First-principles data

r²SCAN+rVV10 predicts that RaPb2(CO3)2F2 in R-3m has a m_e* in the ab plane of 1.1 m_0 and an effective electron mass in the c direction of 2.2 m_0. r²SCAN gives Ag5BiSe4 in Immm an electron effective mass m_e* along the a direction of 0.13 m_0, an electron m* (∥ b) of 0.25 m_0 and an effective electron mass in the c direction of 38 m_0. r²SCAN+U+rVV10 gives NaSrMnBr5 in C2/c a conduction-band effective mass at 10° from the c axis of 0.45 m_0 and an effective electron mass m*_e (⊥ to that direction) of 0.40 m_0. r²SCAN predicts that RbPTeO5 in P-1 has an electron m* at 23° relative to [10−1] of 1.4 m_0, an electron effective mass at 22° from the normal to the ac plane of 1.7 m_0 and an electron m* at 21° relative to [1−11] of 3.4 m_0. r²SCAN+U gives Ba3CaFe2O9 in P63/mmc a m_e* in the ab plane of 7.4 m_0 and an effective electron mass in the c direction of 8.3 m_0. r²SCAN+rVV10 gives BeSnCl4 in Pmn21 an electron effective mass m_e* along the a direction of 0.44 m_0, an effective electron mass in the c direction of 1.6 m_0 and an electron m* (∥ b) of 4.0 m_0. r²SCAN+rVV10 gives RbPuBr6 in C2/m an electron effective mass m_e* along the a direction of 2.4 m_0 and an electron m* (∥ b) of 4.7 m_0. r²SCAN gives SrCuScSe3 in Cmcm an electron effective mass m_e* along the a direction of 0.43 m_0, an electron m* (∥ b) of 1.2 m_0 and an effective electron mass in the c direction of 1.4 m_0. r²SCAN gives KCoAu3(CN)6 in P312 a m_e* in the ab plane of 6.2 m_0 and an effective electron mass in the c direction of 1.8 m_0. r²SCAN predicts that TlBaSrYCu2O7 in Pm has an electron m* (∥ b) of 0.71 m_0 and an electron effective mass m_e* along the a direction of 0.74 m_0. r²SCAN+rVV10 gives Al2Te2Se in Imm2 an electron m* (∥ b) of 0.31 m_0, an electron effective mass m_e* along the a direction of 0.34 m_0 and an effective electron mass in the c direction of 1.3 m_0. r²SCAN gives RaAg6F12 in R-3m a m_e* in the ab plane of 1.1 m_0. r²SCAN predicts that LaHfSbO6 in P312 has a m_e* in the ab plane of 0.52 m_0 and an effective electron mass in the c direction of 0.73 m_0. r²SCAN gives AgSc(SeO4)2 in R-3 a m_e* in the ab plane of 0.49 m_0 and an effective electron mass in the c direction of 0.58 m_0. r²SCAN+rVV10 gives KLi2CeSb2 in P-3m1 a m_e* in the ab plane of 1.2 m_0 and an effective electron mass in the c direction of 1.8 m_0. r²SCAN+rVV10 predicts that C13H18F3NO4 in P21 has an electron m* (∥ b) of 4.1 m_0.